amorphous HfO2 surface with an OH density of 6.7 nm⁻², tetrakis(dimethylamido)hafnium adsorbed on a full inhibitor layer of pyrrole (bound by pyrrole + OH* → C4H4N* + H2O; 3.3 per nm²), 1.19 nm² cell, gas at 10 Pa; transition-state theory on optB88-vdW//r2SCAN+rVV10 (remark: not checked against measurements; one patch of a glass that a learned potential made; with estimated vibrations); log10(equilibrium coverage) of the molecularly adsorbed species at 250 °C, as a fraction of sites and with reactions neglected: -4.1
symmetrical tilt grain boundary (33-61)[1-100] in hcp ruthenium; RPBE (remark: not checked against measurements; may depend on the cell's size); separation energy: 4.77 J/m2
shorted FeCAP made of (111)-oriented Pca21 Hf0.5Zr0.5O2 and Ru(0001) electrodes, 6 cation planes thick, ordered alloy, hcp Ru strained to fit the film, abrupt single-domain model, polarization counted from cubic fluorite, with 1/2 F added for each outermost cation at its top interface, polarized away from the top interface; r2SCAN+rVV10 (remark: the same calculation in HSE06 missed its lab check); n-type Schottky barrier with polarisation pointing away from the interface: 1.76 eV; Φn (P pointing toward the interface): 2.06 eV; Φp (P pointing away from the interface): 2.85 eV; hole injection barrier at the electrode to which the polarization points: 2.55 eV
gaseous GaH; PBE0-D3(BJ); magnitude of the dipole moment: 0.47 D; energy of the highest-lying occupied molecular orbital: -5.97 eV; calculated HOMO-LUMO energy gap: 4.27 eV; ZPE: 9.4 kJ/mol; molar entropy under standard conditions of pressure, 298 K: 200 J/(mol K); harmonic wavenumber of the most intense infrared absorption: 1572 1/cm
clean amorphous Al2O3, surface O atom (bonded to H and 2 Al; level with the adsorbate-free surface's top heavy atom) beside reacted H2S (split into SH (on Al) and H (on O)), coverage 0.90 per nm²; PBEsol ΔSCF on r2SCAN+rVV10 geometries (remark: its lab check passed, but had no case like this; one small patch, and a learned potential made the glass; other products may be lower); O 1s XPS binding energy referred to the vacuum level of the surface before adsorption and calibrated to a single measured peak: 538.85 eV; ΔEB(O 1s) relative to the substrate line: 1.96 eV
Cu (Fm-3m), under a constant hydrostatic pressure of 4 GPa, in shear on (111) along [11-2], other stresses relaxed, stress and strain counted from the hydrostatic state; RPBE (remark: not checked against measurements); ideal shear strength (ISS) taken as the first peak in true stress: 2.15 GPa; engineering shear strain at peak shear stress: 14 %
gas-phase dissociative electron attachment e⁻ + SiF2(NEt2) → SiF2⁻ + NEt2; r2SCAN-D4//ωB97X-D3(BJ) (remark: not checked against measurements); thermochemical threshold Eth(0 K): 1.63 eV
NiSi2 (Fm-3m), off-center Cl on Si's site; LAK + defect scattering theory (remark: not checked against measurements; the real crystal may never be dilute in its defects); residual resistivity increase per at.% of defects, dilute limit: 27.1 μΩ cm per at.%